Computed values

According to r²SCAN+rVV10, Ag2Au2SiSe4 in C2 has a density of 7.69 g/cm³ and a cohesive energy of 3.50 eV/atom.
According to r²SCAN, Tm3O4F in C2/c has a density of 9.15 g/cm³ and an energy above competing phases of 43 meV/atom.
At the r²SCAN+rVV10 level, stannite-type ZnCu2SiTe4 shows a density of 5.80 g/cm³, an energy above competing phases of 11 meV/atom and a cohesive energy of 3.30 eV/atom. In experiments on it, the density is 5.77 g/cm³ (stannite, 300 K, X-ray).
At the r²SCAN level, Ba2TiTaO6 in Fm-3m shows a density of 7.48 g/cm³, an energy above competing phases of -7 meV/atom, a cohesive energy of 6.70 eV/atom and a states at Fermi level of 0.25 per eV per atom.
According to r²SCAN+rVV10, Zn4Sb2Te3 in P21212 has a density of 5.54 g/cm³, an energy above competing phases of 35 meV/atom and a cohesive energy of 2.54 eV/atom.
At the r²SCAN level, LaTh2CuAs4 in I-42d shows a density of 8.35 g/cm³, an energy above competing phases of 25 meV/atom and a cohesive energy of 5.25 eV/atom.
According to r²SCAN, BaY2S4 in Pnma has a density of 4.07 g/cm³, an energy above competing phases of -74 meV/atom and a cohesive energy of 5.64 eV/atom. In experiments on it, the density is 4.1 g/cm³ (CaFe2O4 type, pycnometry).
According to r²SCAN, Pt3RhW2 in Cm has a density of 19.54 g/cm³, an energy above competing phases of 5 meV/atom, a cohesive energy of 6.74 eV/atom and a states at Fermi level of 0.48 per eV per atom.
At the r²SCAN level, NbDy2LiO6 in R3 shows a density of 6.79 g/cm³ and an energy above competing phases of 73 meV/atom.
At the r²SCAN+rVV10 level, MgIn2SnAs4 in I-42m shows a density of 5.03 g/cm³, an energy above competing phases of 0 meV/atom and a cohesive energy of 3.23 eV/atom.
According to r²SCAN, Al3ScO6 in Cm has a density of 3.59 g/cm³, an energy above competing phases of 60 meV/atom and a cohesive energy of 6.57 eV/atom.
According to r²SCAN, HgAgPd2 in P4/mmm has a density of 12.91 g/cm³, an energy above competing phases of 7 meV/atom, a cohesive energy of 3.06 eV/atom and a states at Fermi level of 0.23 per eV per atom.
According to r²SCAN+U, CrScTeO6 in P-31c has a density of 5.28 g/cm³ and an energy above competing phases of 21 meV/atom.
According to r²SCAN, Bi3Ba4KO in I4/mcm has a density of 5.92 g/cm³, an energy above competing phases of -36 meV/atom and a cohesive energy of 3.55 eV/atom.
At the r²SCAN+U level, ZrCu3O4 in C2/m shows a density of 5.47 g/cm³ and an energy above competing phases of 95 meV/atom.
According to r²SCAN, ZnSi2Se in R3m has a density of 3.89 g/cm³, an energy above competing phases of 133 meV/atom and a cohesive energy of 3.63 eV/atom.
According to r²SCAN, AlCs2Te2I in I-4m2 has a density of 4.63 g/cm³, an energy above competing phases of 68 meV/atom and a cohesive energy of 3.00 eV/atom.
According to r²SCAN+U, Cr9O14 in R32 has a density of 4.70 g/cm³ and an energy above competing phases of 36 meV/atom.
At the r²SCAN+rVV10 level, CAsOF7 in Cm shows a density of 3.07 g/cm³, an energy above competing phases of 27 meV/atom and a cohesive energy of 4.02 eV/atom.
At the r²SCAN level, ordered SrMg2In0.5GaAl0.5N4 in P2/m shows a density of 4.67 g/cm³, an energy above competing phases of 16 meV/atom and a cohesive energy of 4.23 eV/atom.
According to r²SCAN, ZnInAlO4 in Cmcm has a density of 5.59 g/cm³, an energy above competing phases of 92 meV/atom and a cohesive energy of 4.94 eV/atom.
According to r²SCAN, TaLaO4 in P21/c has a density of 7.78 g/cm³, an energy above competing phases of 6 meV/atom and a cohesive energy of 7.39 eV/atom.
According to r²SCAN, Ru3MoB8 in Pmm2 has a density of 7.49 g/cm³, an energy above competing phases of 3 meV/atom, a cohesive energy of 6.51 eV/atom and a states at Fermi level of 0.24 per eV per atom.
At the GGA-PBEsol level, CaSc4B4ON2 in P-3m1 shows a density of 3.90 g/cm³, an energy above competing phases of 114 meV/atom and a states at Fermi level of 0.24 per eV per atom.
At the optB86b-vdW level, Bi2Pb2Pd in P4/nmm shows a density of 11.50 g/cm³, an energy above competing phases of 22 meV/atom and a states at Fermi level of 0.47 per eV per atom.
According to r²SCAN, Ti2GeO6 in Pnnm has a density of 4.84 g/cm³, an energy above competing phases of 12 meV/atom and a cohesive energy of 6.16 eV/atom.
At the r²SCAN level, Pt5P5HS5Cl2 in Cc shows a density of 6.07 g/cm³.
According to r²SCAN, Ti3MgN4 in Pm-3m has a density of 4.87 g/cm³, an energy above competing phases of 8 meV/atom and a states at Fermi level of 0.24 per eV per atom.
According to r²SCAN, AuNaO2 in C2/m has a density of 7.84 g/cm³, an energy above competing phases of 9 meV/atom and a cohesive energy of 3.44 eV/atom.
According to r²SCAN, Al15Si4 in I-43d has a density of 2.89 g/cm³, an energy above competing phases of 188 meV/atom, a cohesive energy of 3.63 eV/atom and a states at Fermi level of 0.31 per eV per atom.
According to GGA-PBEsol, Nb2Ge in I4/mmm has a density of 8.49 g/cm³, an energy above competing phases of 80 meV/atom and a states at Fermi level of 0.52 per eV per atom.
At the r²SCAN level, RhB in P-6m2 shows a density of 9.10 g/cm³, an energy above competing phases of 153 meV/atom, a cohesive energy of 6.10 eV/atom and a states at Fermi level of 0.35 per eV per atom.